{"compound": "orthorhombic Na2PtTe2", "space_group": "Cmc21, No. 36", "method": "DFT (r2SCAN)", "ΔE_f [eV/atom]": -0.82}
{"compound": "cubic LuPaTc2", "space_group": "Fm-3m, No. 225", "method": "DFT (PBEsol)", "mass per unit volume [g/cm3]": 13.33, "DOS(E_F) [per eV per atom]": 0.79}
{"compound": "Cs2NaRhF6", "space_group": "Fm-3m", "method": "r2SCAN+rVV10", "mass per unit volume [g/cm3]": 5.19, "energy above the lowest-energy combination of other phases [meV atom⁻¹]": -56, "cohesive energy [eV/atom]": 4.08}
{"compound": "SnGeF6", "space_group": "R-3", "method": "r2SCAN+rVV10", "mass per unit volume [g/cm3]": 4.55, "energy above the lowest-energy combination of other phases [meV atom⁻¹]": 38, "cohesive energy [eV/atom]": 4.20}
{"compound": "orthorhombic Ti3N2", "space_group": "Immm, No. 71", "method": "DFT (PBEsol)", "mean atomic volume [Å3/atom]": 11.1}
{"compound": "tetragonal BaAgSn3", "space_group": "I4mm, No. 107", "method": "DFT (r2SCAN)", "electrical resistivity of a square nanowire 8 nm wide at 300 K (r2SCAN) [μΩ·cm]": 31.4}
{"compound": "tetragonal Ba4(O2)Br6", "space_group": "P42/nmc, No. 137", "method": "r2SCAN+rVV10", "calculated direct band gap [eV]": 4.07}
{"compound": "tetragonal Pb4OSe3", "space_group": "P4/nmm, No. 129", "method": "r2SCAN+rVV10", "CBM effective mass [m0]": 0.28}
{"compound": "cubic Ba2ZnTeO6", "space_group": "Fm-3m, No. 225", "method": "DFT (r2SCAN)", "mass per unit volume [g/cm3]": 6.92, "energy above the lowest-energy combination of other phases [meV atom⁻¹]": -42, "cohesive energy [eV/atom]": 4.69}
{"compound": "tetragonal Ag2SrSiS4", "space_group": "I-42m, No. 121", "method": "DFT (r2SCAN)", "electron effective mass for density of states calculations [m0]": 0.268, "lightest principal electron mass [m0]": 0.228, "maximum directional electron effective mass [m0]": 0.40, "energy separation to the next conduction band at the CBM [eV]": 1.64, "hole DOS mass [m0]": 0.49, "lowest hole effective mass in any crystal direction [m0]": 0.387}
{"compound": "tetragonal SrCdGeO4", "space_group": "I-4, No. 82", "method": "a calculation of effective masses (r2SCAN on HSE06's structure, without spin-orbit coupling)", "average effective mass of holes [m0]": 2.07, "electron effective mass for density of states calculations [m0]": 0.38, "lightest principal electron mass [m0]": 0.37, "maximum directional electron effective mass [m0]": 0.41, "energy separation to the next conduction band at the CBM [eV]": 2.93, "hole DOS mass [m0]": 2.00}
{"compound": "NaAsF6", "space_group": "Fm-3m", "method": "DFT (r2SCAN)", "ε_s": 3.2}